{"formula": "AsGaRa", "sg": "P3m1, No. 156", "case": "neutral missing gallium atom, 27-atom cell", "xc": "DFT-r2SCAN", "calculated largest spacing between adjacent energy levels near the Fermi level [eV]": 0.301, "calculated energy separation between the highest filled and lowest empty states [eV]": 0.000}
{"formula": "La2Rh3Zn", "sg": "P63/mmc, No. 194", "case": "(10-10) slab, 14.5 Å film", "xc": "DFT-PBEsol", "E_vac − E_F [eV]": 2.99}
{"formula": "SSe5Sn6", "sg": "C2/m, No. 12", "case": "(0 1 0) slab, 18.9 Å film", "xc": "DFT (LDA)", "E_vac − E_F [eV]": 4.45}
{"formula": "AlInO8V2", "sg": "C2/m, No. 12", "xc": "LDA+U", "E_mix (ref. InVO4 and AlVO4, both Cmcm) [meV atom⁻¹]": -3.934}
{"formula": "ScGe2", "sg": "C2/c", "xc": "DFT-PBEsol", "average DOS within approximately ±0.4 eV of the Fermi level [states/eV per atom]": 0.404}
{"formula": "BCuSSe", "sg": "Cc, No. 9", "xc": "DFT-r2SCAN", "lattice parameter a [Å]": 7.272, "b lattice parameter [Å]": 7.271, "unit-cell edge length c [Å]": 5.847}
{"formula": "MoN5Ta2W2", "sg": "P-6m2, No. 187", "case": "tantalum-site hafnium, 1 in 8", "xc": "SevenNet-0 (machine-learned potential)", "substitutional energy [eV]": -1.10}
{"formula": "N2Si", "sg": "Pa-3, No. 205", "case": "silicon-site gallium, 1 in 8", "xc": "GFN1-xTB (tight binding)", "calculated largest spacing between adjacent energy levels near the Fermi level [eV]": 5.184, "calculated energy separation between the highest filled and lowest empty states [eV]": 0.000}
{"formula": "As2Ni2O8Sr", "sg": "R-3, No. 148", "case": "neutral missing oxygen atom (4-fold site), 52-atom cell", "xc": "DD-RSH-CAM", "calculated largest spacing between adjacent energy levels near the Fermi level [eV]": 5.005, "calculated energy separation between the highest filled and lowest empty states [eV]": 5.005, "total spin moment per cell [μ_B]": 16, "max. atomic spin moment m_s [μ_B]": 1.855}
{"formula": "Ge2SiSn", "sg": "Pmc21, No. 26", "case": "(0 1 0) slab, 7.1 Å film, hydrogen-capped", "xc": "DFT-r2SCAN", "VBM depth below vacuum [eV]": 4.48}
{"formula": "AgGe4Pd3Pt8", "sg": "Cm, No. 8", "xc": "DFT-HSE06", "calculated band gap E_g [eV]": 0.00}
{"formula": "TaCoTe2", "sg": "P21/c", "xc": "DFT (LDA)", "remark": "doubtful: it includes the strain energy of another functional's geometry", "enthalpy of formation [eV per atom]": -0.27}
{"formula": "KScO2", "sg": "P63/mmc", "xc": "DFT-r2SCAN", "mean atomic volume [Å³ per atom]": 13.6}
{"formula": "inverse trirutile O6V2W", "case": "(1 0 0) slab, 9.3 Å film", "xc": "DFT-r2SCAN", "remark": "doubtful: the run may have ended in a false, metastable or unconverged electronic or spin state", "net magnetic moment μ [μB/atom]": 0.44}
{"formula": "Al2Mn", "sg": "Fddd, No. 70", "case": "(0 1 0) slab, 7.9 Å film", "xc": "DFT-PBEsol", "average nearest-neighbor distance [Å]": 2.513, "film thickness (nucleus to nucleus) [Å]": 7.097, "shortest interatomic distance [Å]": 2.481}
{"formula": "Ba4Ge9Si2Sn", "sg": "Cm, No. 8", "xc": "PET-MAD-S 1.6 (machine-learned potential)", "speed of sound (shear waves, polycrystal) [km/s]": 2.100, "θ_D^el [K]": 234.3}
{"formula": "zinc tin antimonide (ZnSnSb2)", "sg": "I-42d, No. 122", "case": "tin-site copper, 1 in 8", "xc": "DFT-PBEsol", "substitutional energy [eV]": 1.03}
{"formula": "Pb3SSe3Sn", "sg": "Pmm2, No. 25", "case": "neutral sulfur self-interstitial, 32-atom cell, from the pure elements", "xc": "MACE-MPA-0 (machine-learned potential)", "formation energy [eV]": 0.94}
{"formula": "LuO6ScY2", "sg": "P21/c, No. 14", "case": "(0 0 1) slab, 8.6 Å film", "xc": "HSE03", "calculated band gap E_g [eV]": 4.06}
{"formula": "AsPtSb", "sg": "P21/c, No. 14", "case": "(0 0 1) slab, 9.4 Å film", "xc": "DFT (LDA)", "remark": "doubtful: it includes the strain energy of another functional's geometry", "surface energy per unit area [J/m^2]": 1.06}
{"formula": "cesium tetrachloroaluminate (CsAlCl4)", "sg": "Pnma, No. 62", "case": "(1 0 0) slab, 5.8 Å film", "xc": "TASK", "remark": "doubtful", "calculated lowest direct bandgap [eV]": 8.070}
{"formula": "eta-N2Ti3", "case": "nitrogen-site oxygen, 1 in 14", "xc": "mBEEF", "average DOS within approximately ±0.4 eV of the Fermi level [states/eV per atom]": 0.438}
{"formula": "Ba2CrNbO6", "sg": "Fm-3m, No. 225", "case": "chromium-site scandium, 1 in 4", "xc": "r2SCAN+rVV10", "remark": "not the ground state", "total spin moment per cell [μ_B]": 9, "max. atomic spin moment m_s [μ_B]": 2.534}
{"formula": "C4OTi5", "sg": "R-3m, No. 166", "case": "carbon-site chlorine (site 1 of 2), 1 in 16", "xc": "DFT-PBEsol", "substitutional energy [eV]": 1.05}